Computed values

Al2CaO4-II / r2SCAN / K_0: 90 GPa
CoV5P6O24 (space group P1) / r2SCAN+U / K_0: 139 GPa
PdRh4Mg5 (space group P4/mmm) / r2SCAN / K_0: 123 GPa
Al2Ga4Sc3 (space group C2/m) / r2SCAN / K_0: 90 GPa
Au5Pt5Ba2 (space group Pmmm) / r2SCAN / K_0: 130 GPa
GaTi3C (space group P4/mbm) / r2SCAN / K_0: 165 GPa
WTa2Se6 (space group C2/m) / r2SCAN+rVV10 / K_0: 43 GPa
Ba3SbP (space group P21/c) / r2SCAN+rVV10 / K_0: 28 GPa
Au4Ag5 (space group I4/mmm) / r2SCAN / K_0: 125 GPa
Zn2Pt2La3Si4 (space group Immm) / r2SCAN / K_0: 102 GPa
La3SbP2 (space group Immm) / r2SCAN+rVV10 / K_0: 69 GPa
MgAl2Te4 (space group P-42m) / r2SCAN+rVV10 / K_0: 35 GPa
AuPd2Y (space group P4/mmm) / r2SCAN / K_0: 136 GPa
Al2Pd2Mg (space group P4/mbm) / r2SCAN / K_0: 128 GPa
antarcticite (CaCl2·6H2O) / r2SCAN+rVV10 / K_0: 28 GPa
NiGeIrO6 (space group P-31c) / r2SCAN+U / K_0: 161 GPa
PdIrMg4Si2 (space group P-6m2) / r2SCAN / K_0: 104 GPa
AlGaCu2Ir2Ti2 (space group P-4m2) / r2SCAN / K_0: 195 GPa
MnY2SrN4 (space group Cmcm) / r2SCAN / K_0: 132 GPa
PtCdSr3O6 (space group R-3c) / r2SCAN / K_0: 116 GPa
ZnIrScY (space group F-43m) / r2SCAN / K_0: 111 GPa
Co4Fe3 (space group R3m) / r2SCAN / K_0: 197 GPa
BaHfOS2 (space group P4/mmm) / r2SCAN / K_0: 100 GPa
Co4MnTa (space group F-43m) / r2SCAN / K_0: 199 GPa